DFT results

Q: What does PET-OMat-S (machine-learned potential) give for a neutral Hf vacancy in HfN (hafnium nitride) [I4/mmm, No. 139] (biaxially strained by -1% in the (001) plane, supercell of 32 atoms, hafnium-rich)?
A: The formation energy is 1.8 eV.